Cd5Se4Te [R-3m, rhombohedral] by PET-MAD-S 1.6 (machine-learned potential) -> cell volume per atom 24 Å3/atom
CsNaMgO2 [C2/c] by r²SCAN -> maximum phonon frequency at Γ (simulation cell) 545.2 cm-1
RbCl [P63/mmc] by HSE -> lattice constant a 4.595 Å, c-axis lattice parameter 8.080 Å, theoretical density 2.718 g/cm^3, avg. NN distance rNN 3.334 Å, mean nearest-neighbour (NN) distance of chlorine for a coordination number of 6 3.334 Å [measured: RbCl (NaCl type, Fm-3m): density 2.76 g/cm³]
NaAuF2 [P63/mmc], on the lattice of NaAgF2 by TASK -> optical absorption threshold at 10 per micron 3.147 eV, spectral reflectance at 589 nm 9.655 %, n at 589 nm 1.900, imaginary part of the refractive index at 589 nm 0.050, n at 193 nm 1.563, imaginary part of the refractive index at 193 nm 0.396
SiGe [P3m1] by GGA-PBEsol -> cell volume per atom 21 Å3/atom
Ba2SrZn [P4/mmm, tetragonal] by WC -> formation energy -0.1 eV atom⁻¹
HfTiGe4 [Amm2, orthorhombic], (001) plane strained biaxially by -1.2% by PET-OMat-S (machine-learned potential) -> minimum optical phonon frequency ω_min at the Γ point (imaginary modes negative) 86.96 cm-1
Mg3ZnO4 [P3m1, trigonal], under uniaxial strain of +1% in the [0001] direction by r²SCAN -> average Poisson strain -0.261 %
BaAl2Cd2 [I4/mmm, tetragonal] by GGA-PBEsol -> minimum optical phonon frequency ω_min at the Γ point (imaginary modes negative) 53.15 cm-1
RbTaOBr4 [C2, monoclinic] by r2SCAN+D3(BJ) -> theoretical Eg 2.6 eV
Sc2PdCu [P4/mmm, tetragonal], fixed Sc2PdAg cell by rMS-RPBEl -> theoretical Eg 0.0 eV
Al4PNSb2 [P-4m2] by GGA-PBEsol -> elastic tensor component C33 89.25 GPa, elastic tensor component C44 38.94 GPa, Poisson's ratio (Hill) 0.326, longitudinal wave velocity of the polycrystalline aggregate 5.382 km s⁻¹, transverse acoustic velocity vT in polycrystalline form 2.733 km s⁻¹, θD from elastic constants 332.1 K
CsSnF2Br [Cm, monoclinic], under uniaxial strain of +1.5% in the [010] direction by GGA-PBEsol -> strain-induced change in total energy 0.392 meV atom⁻¹, axial stress under uniaxial loading (tensile positive) 0.276 GPa
YCoAl2 [Cmcm, orthorhombic], under uniaxial strain of +1% in the [100] direction by GGA-PBEsol (remark: without LO-TO splitting) -> highest phonon wavenumber at q = 0 (without LO–TO splitting) 349 cm-1
AgAl3As2Se2 [P-4m2] by PBEsol0 -> theoretical direct band gap 2.628 eV
Si3Ge7 [R3m], -1% biaxial strain in the (0001) plane by Tersoff (force field) -> cell volume per atom 21 Å3/atom